First-principles data

Formula; Symmetry; Case; Theory; Remark; Result
cesium hexaiodoplatinate(IV) (Cs2PtI6); Fm-3m; platinum-site indium (In_Pt), 1 in 4; PBEsol; -; "lattice constant a 11.30 Å; mean distance from the doped site to its 6 nearest neighbours 2.918 Å; change in volume per atom 0.314 %"
Ba2ZrTiO6; Fm-3m; titanium-site hafnium (Hf_Ti), 1 in 4; PBEsol; -; "lattice constant a 8.195 Å; mean distance from the doped site to its 6 nearest neighbours 2.052 Å; change in volume per atom 1.971 %"
V2Si3C5; P3m1; -; r2SCAN; -; "density of states within about 0.4 eV of the Fermi level 0.339 states/eV per atom; spin polarisation near the Fermi level 17.08 %; largest spin moment on one atom 0.196 μB"
Li4TaBiNb2O12; C2; -; SevenNet-0 (machine-learned potential); doubtful: the cell and its end members may not have kept one structure; energy of mixing from Li2TaNbO6 and Li2BiNbO6 in the C2/m structure 12.28 meV/atom
AuAg9In2; P4/mmm; -; LDA; doubtful: it includes the strain energy of another functional's geometry; energy of formation -0.06 eV per atom
manganese monoselenide (MnSe); -; (001) surface slab, about 8 Å thick, with Zn for the outermost Mn; LDA; -; work function 4.70 eV
HfC; I4/mmm; O substituting for C, under +1% of biaxial strain in the (001) plane, 1 in 16; PBEsol; doubtful; substitution energy -4.40 eV
Mg2Y4Ni2CuAg; Amm2; -; LDA; -; "density of states within about 0.4 eV of the Fermi level 0.718 states/eV per atom; energy of mixing from MgY2NiAg and MgY2NiCu in the Cmmm structure 2.536 meV/atom"
BeAgGaS3(100); P-1; 14.6 Å film; HSE06@PBE; -; electron affinity 5.18 eV
CSi3; P3m1; neutral C interstitial, 36-atom cell; GFN1-xTB (tight binding); -; density of states within about 0.4 eV of the Fermi level 0.141 states/eV per atom
palladium (Pd); -; (10-10) surface slab, about 9 Å thick, with Rh for the outermost Pd; r2SCAN; doubtful; density of states within about 0.2 eV of the Fermi level 1.948 states/eV per atom
Mo2S3Se; Pm; -; HSE06@PBE; -; theoretical smallest direct gap 1.693 eV